DFT results

Formula, System, Theory, Result
the intermediate in the aqueous oxidation of the Si-P bond of SiH2(OH)-PH2 (a cluster model of phosphorus-doped silicon) by H2O2 with F⁻, "3 further explicit waters, etchant at 1 mol/L, its parts already together, multistep oxidation; at this point: adduct", B3LYP-D4/C-PCM, Si-P bond distance (bond to the leaving group) 2.288 Å
the second intermediate in the aqueous cleavage of the Si-P bond of Si(OH)3-PH2 (a cluster model of phosphorus-doped silicon) by HF2⁻, "3 further explicit waters, etchant at 1 mol/L, associative path; at this point: with the bond broken and a new group on the center", B3LYP-D4/C-PCM, Si-P bond distance (bond to the leaving group) 3.975 Å; Si-F bond length (entering group) 1.614 Å; angle between the newly formed bond and the leaving-group bond 153 degrees
the third transition state in the aqueous cleavage of the Si-P bond of SiF3-PH2 (a cluster model of phosphorus-doped silicon) by HF, "3 further explicit waters, etchant at 1 mol/L, associative path; at this point: Si-O forms", B3LYP-D4/C-PCM, Si-P bond distance (bond to the leaving group) 2.434 Å; magnitude of the imaginary vibrational frequency 71 cm^-1; interatomic distance r(Si-O) for the developing bond 3.259 Å; attack angle relative to the bond to the leaving group 82 degrees